Computed values

[PBEsol ΔSCF on r2SCAN+rVV10 geometries] pristine (001) facet of C54-type TiSi2, surface Si atom (bonded to 2 Si and 4 Ti, and to B of the adsorbate; level with the adsorbate-free surface's top heavy atom) beside intact adsorbed BH3, at a coverage of 0.64/nm² (remark: its lab check passed, but had no case like this; the thin slab distorts; the surface is metastable, as it has a lower form; a bond of the surface opens): binding energy of the Si 2p3/2 photoemission line (zero at the Fermi level, calibrated using one measured line) = 99.20 eV, XPS chemical shift of Si 2p3/2 from the substrate component = 0.04 eV
[PBEsol ΔSCF on r2SCAN+rVV10 geometries] SiO2(101) (α-cristobalite, single SiOH: 4.9 nm⁻²), Si atom (in C2H7O3Si; bonded to O and 2 C, and to O of the surface) of the adsorbed product of the step O-SiHMe2* + O3 → O-SiMe2(OOOH)* (earlier: SiH2Me2 binds at O-H and loses H as H2), at a coverage of 0.61/nm² (remark: its lab check passed, but had no case like this; the product may have lower forms): E_B(Si 2p3/2) (adsorbate-free surface E_vac = 0, calibrated to one experimental line) = 107.02 eV, XPS chemical shift of Si 2p3/2 from the substrate component = -1.38 eV
[HSE06 ΔSCF on r2SCAN+rVV10 geometries] bare monoclinic ZrO2(-111), Si atom (in C3H9OSi; bonded to O and 3 C) of reacted SiMe3(OH) (split into C3H9OSi (on Zr) and H (on O)), coverage 0.75 per nm² (remark: its lab check passed, but had no case like this; other products may be lower): E_B(Si 2p3/2) (adsorbate-free surface E_vac = 0, calibrated to one experimental line) = 105.43 eV
[PBEsol ΔSCF on r2SCAN+rVV10 geometries] Si0.5Ge0.5(100)-(2×1), with one H on each dimer atom, surface Si atom (bonded to 2 Si and Ge, and to In of the adsorbate; level with the adsorbate-free surface's top heavy atom) beside the adsorbed product of the step Si-H* + InMe3 → Si-InMe2* + CH4, coverage 0.82 per nm² (remark: its lab check passed, but had no case like this; one random arrangement of the alloy; the product may have lower forms): E_B(Si 2p3/2) (adsorbate-free surface E_vac = 0, calibrated to one experimental line) = 103.90 eV, XPS chemical shift of Si 2p3/2 from the substrate component = -0.19 eV
[r2SCAN ΔSCF on r2SCAN+rVV10 geometries] (2×1)-reconstructed Si(100) surface with each dimer atom capped by one H, surface Si atom (bonded to 3 Si, and to Ni of the adsorbate; level with the adsorbate-free surface's top heavy atom) beside the adsorbed product of the step Si-H* + Ni(iPr-amd)2 → Si-Ni(iPr-amd)* + HiPr-amd (iPr-amd = N,N'-diisopropylacetamidinato), at a coverage of 0.85/nm² (remark: its lab check passed, but had no case like this; the product may have lower forms): E_B(Si 2p3/2) (adsorbate-free surface E_vac = 0, calibrated to one experimental line) = 103.45 eV, XPS chemical shift of Si 2p3/2 from the substrate component = -0.40 eV, initial-state term of ΔE_B(Si 2p3/2) relative to the substrate line = -0.33 eV, final-state term of ΔE_B(Si 2p3/2) relative to the substrate peak = -0.07 eV
[r2SCAN ΔSCF on r2SCAN+rVV10 geometries] bare (0001)-oriented β-Si3N4 surface, surface Si atom (bonded to 3 N, and to O of the adsorbate; 0.3 Å below the adsorbate-free surface's top heavy atom) beside the adsorbed product of the step AlMe2(OiPr) → AlMe(OiPr)* + Me*, at a coverage of 0.67/nm² (remark: its lab check passed, but had no case like this; the surface is metastable, as it has a lower form; the product may have lower forms): E_B(Si 2p3/2) (adsorbate-free surface E_vac = 0, calibrated to one experimental line) = 106.93 eV, XPS chemical shift of Si 2p3/2 from the substrate component = 0.12 eV, initial-state term of ΔE_B(Si 2p3/2) relative to the substrate line = 0.02 eV, final-state term of ΔE_B(Si 2p3/2) relative to the substrate peak = 0.10 eV